DFT results

α-cristobalite SiO2(101) with 4.9 single silanols per nm², etch step (*O)TiF3 + HF(g) → *OH + TiF4(g) (HF breaking the last Ti-O back bond; once the site has reacted with 2 HF; Ti in place of the reacting Si atom; the site also has a dative bond to *OH), 1.63 nm² cell by RPBE//r2SCAN+rVV10 (remark: r2SCAN+rVV10 missed its lab check on barriers; a higher saddle may lie on the way) => activation barrier relative to the adsorbed reactants 1.11 eV, E(TS) − E(separated reactants) 0.82 eV, reverse barrier height measured from the adsorbed product state 0.94 eV
hydrogen-terminated silicon (110) with one Si-H bond per top-layer atom, etch step (*Si)(*SiH)SiF2 + HF(g) → (*Si)SiF3 + *SiH2 (HF breaking the Si-Si chain bond; once the site has reacted with 1 HF), 1.25 nm² surface cell by HSE06-D3(BJ)//r2SCAN+rVV10 (remark: r2SCAN+rVV10 missed its lab check on barriers) => activation barrier relative to the adsorbed reactants 1.41 eV, E(TS) − E(separated reactants) 1.16 eV, reverse barrier height 1.72 eV